Computed values

crystal  space group  functional  result
orthorhombic Y4GaS2  Cmcm  r2SCAN  shear modulus 40.8 GPa; elastic modulus (E) 104 GPa; Poisson's coefficient ν 0.28; ρ_calc 4.82 g/cc; bulk modulus B 77.9 GPa; A^U 0.65
tetragonal LaRh2Ga2  I4/mmm  r2SCAN  La 5d electron count per atom (filled states) 2.0; lanthanum 5d band centre (filled states only, Fermi level at zero) -2.67 eV; La 4f electron count per atom (filled states) 0.2; lanthanum 4f band centre (filled states only, Fermi level at zero) -1.93 eV; Rh 4d electron count per atom (filled states) 8.3; rhodium 4d band centre (filled states only, Fermi level at zero) -2.56 eV
orthorhombic Y2Si(PO4)2(P2O7)  P2_12_12  r2SCAN  electric field gradient Vzz at Y 3.94 ×10²¹ V/m²; asymmetry parameter of the electric field gradient at Y 0.63; electric field gradient Vzz at Si -0.90 ×10²¹ V/m²; asymmetry parameter of the electric field gradient at Si 0.61
SrNi5Sn2  Immm  r2SCAN  intraband plasma frequency 3.41 eV; root mean square (RMS) electron velocity on the Fermi surface 2.93 ×10⁵ m/s; λ × ρ0 14.1 ×10⁻¹⁶ Ω m²; lowest Drude plasma frequency 3.15 eV; largest intraband plasma frequency 3.87 eV; electrical resistivity times electron mean free path (ρ·λ) for transport along the best axis 11.6 ×10⁻¹⁶ Ω m²